Computed values

At the r2SCAN with HSE06 band edges level, a titanium vacancy defect (Vac_Ti) in SrMg3TiN4 (space group I41/a, #88) shows a N_unpaired (q = -2) of 2, a N_unpaired (q = -3) of 1 and a N_unpaired (q = -4) of 0.00.

At the HSE06 hybrid DFT level, N on C's site next to S on C's site in 4H-SiC (space group P63mc) (remark: shallow levels aren't counted) shows a most positive stable net charge of 3 e and a lowest stable q of 0 e.